DFT results

Cu3AsSe4 (space group P-43m), Si substituting for As, 1 in 8
functional: DFT (LDA)
DOS near EF (about ±0.4 eV): 0.467 states/eV per atom

In4Ga3Sb7 (space group R3), neutral Sb vacancy (site 1 of 3), 28-atom cell
functional: MS-PBEl
remark: doubtful
total spin moment per cell: 0.236 Bohr magnetons
maximum atom-resolved spin moment: 0.030 Bohr magnetons

orthorhombic Na₄CuAgCl₆ (space group Cmmm)
functional: DFT (LDA)
average electron effective mass: 0.36 m_0

Ti4MoN4 (space group I4/m)
functional: PET-MAD-S 1.6 (machine-learned potential)
volume: 10.4 Å³/atom

V₂GaC MAX phase, Se at the C position, 1/8 substitution
functional: SevenNet-0 (machine-learned potential)
substitution energy: 2.39 eV

bcc gold(311) slab, film thickness 9.3 Å
functional: SevenNet-0 (machine-learned potential)
specific surface energy: 0.67 J m-2
lab value: Au (Fm-3m): mean surface energy = 1.41 J/m² (at melting point, in vacuum, zero creep)

Ruddlesden-Popper Ba2ZrO4 (space group I4/mmm), Ta substituting for Ba, 1 in 10
functional: DFT (r2SCAN)
total spin moment per cell: 3 Bohr magnetons
maximum atom-resolved spin moment: 0.100 Bohr magnetons

trigonal BaIrSbO₆(11-20) slab (space group P312), film thickness 10.6 Å
functional: GAM
remark: doubtful: it includes the strain energy of another functional's geometry
specific surface energy: 0.71 J m-2

triclinic ordered Ba₀.₇₅Sr₀.₂₅LaNSe (space group P1)
functional: PET-OMat-S (machine-learned potential)
ΔEf: -1.61 eV atom⁻¹

tetragonal MoPd₃ (space group I4/mmm)
functional: vdW-DF3-opt2
volume: 14.8 Å³/atom

monoclinic ordered Mg₀.₅Zn₀.₅Se₀.₇₅Te₀.₂₅(010) slab (space group Cm), film thickness 10.4 Å
functional: HISS
remark: doubtful: it includes the strain energy of another functional's geometry
specific surface energy: 0.42 J m-2

orthorhombic TaNbC (space group Pmc2₁)
functional: DFT (PBEsol)
bulk modulus B: 258 GPa